DFT results

* free-standing ZrO2 slab (parent phase: tetragonal P42/nmc, orientation: (100), cation layers: 4), 3.6 x 3.6 x 5.2 Å reference cell for hkl, uncovered surfaces: r²SCAN+rVV10 (remark: not checked against measurements; the film left that phase as it relaxed, and what it became depends on the search) spacing between cation layers 1 and 2 (counted from the surface, mean of both faces) 1.114 Å, spacing between cation layers 2 and 3 (counted from the surface, mean of both faces) 2.626 Å
* a free-standing (100) film of 4 cation layers cut from non-polar orthorhombic (Pbcn) HfO2, indexed on a 4.9 × 5.7 × 5.2 Å cell, bare: r²SCAN+rVV10 (remark: not checked against measurements) spacing between cation layers 1 and 2 (counted from the surface, mean of both faces) 2.431 Å, spacing between cation layers 2 and 3 (counted from the surface, mean of both faces) 2.456 Å
* a free-standing (011) film of 8 cation layers cut from monoclinic (P21/c) Hf0.5Zr0.5O2, Hf and Zr in alternate planes, 2×1 cell, bare: r²SCAN+rVV10 (remark: not checked against measurements) spacing between cation layers 1 and 2 (counted from the surface, mean of both faces) 1.269 Å, spacing between cation layers 2 and 3 (counted from the surface, mean of both faces) 2.273 Å, spacing between cation layers 3 and 4 (counted from the surface, mean of both faces) 1.484 Å, spacing between cation layers 4 and 5 (counted from the surface, mean of both faces) 2.180 Å
* free-standing rutile (P42/mnm) TiO2(110) slab with 4 cation layers, after in-plane lattice relaxation, areas referred to the as-cut slab, bare surfaces: r²SCAN+rVV10 (remark: not checked against measurements) spacing between cation layers 1 and 2 (counted from the surface, mean of both faces) 3.261 Å, spacing between cation layers 2 and 3 (counted from the surface, mean of both faces) 3.375 Å
* a free-standing (0001) film of 6 cation layers cut from wurtzite (P63mc) AlN, 2×2 cell, with 4 × (F⁻ added on the positive face and H⁺ added on the negative face) per 33 Å² cell: r²SCAN+rVV10 (remark: not checked against measurements) spacing between cation layers 1 and 2 (counted from the polarization's positive face) 2.601 Å, spacing between cation layers 2 and 3 (counted from the polarization's positive face) 2.522 Å, spacing between cation layers 3 and 4 (counted from the polarization's positive face) 2.521 Å, spacing between cation layers 4 and 5 (counted from the polarization's positive face) 2.521 Å, spacing between cation layers 5 and 6 (counted from the polarization's positive face) 2.528 Å
* (110)-cut slab of B1-MgO (Fm-3m) with 10 cationic layers and vacuum on both sides, 2×2 in-plane cell, uptake of 2 NH3 per face per 50 Å²: r²SCAN+rVV10 (remark: not checked against measurements) spacing between cation layers 1 and 2 (counted from the surface, mean of both faces) 1.441 Å, spacing between cation layers 2 and 3 (counted from the surface, mean of both faces) 1.493 Å, spacing between cation layers 3 and 4 (counted from the surface, mean of both faces) 1.479 Å, spacing between cation layers 4 and 5 (counted from the surface, mean of both faces) 1.481 Å, spacing between cation layers 5 and 6 (counted from the surface, mean of both faces) 1.481 Å
* free-standing rutile (P42/mnm) GeO2(110) slab with 3 cation layers, clean surface: r²SCAN+rVV10 (remark: not checked against measurements) spacing between cation layers 1 and 2 (counted from the surface, mean of both faces) 3.140 Å
* isolated Al2O3(100) slab of 6 cation layers built from the θ phase (C2/m), 11.8 x 2.9 x 5.6 Å reference cell for hkl, uncovered surfaces: r²SCAN+rVV10 (remark: not checked against measurements) spacing between cation layers 1 and 2 (counted from the surface, mean of both faces) 2.838 Å, spacing between cation layers 2 and 3 (counted from the surface, mean of both faces) 2.843 Å, spacing between cation layers 3 and 4 (counted from the surface, mean of both faces) 2.842 Å